With r²SCAN, we obtain for NaCaTi$_2$VSiO$_{10}$ (C2) an energy of formation of -3.1 eV per atom.
Calculations on ThTiO$_4$ (I4$_1$/a) (start: r²SCAN) with GW (G₀W₀@r2SCAN) yield a calculated band gap of 5.9 eV.